Computed values

## ZnAlSbTe (Pca21, orthorhombic)
MPB, on r2SCAN with the gap of HSE06 results
min. pitch of two adjacent waveguides operating at 633 nm: 487 nm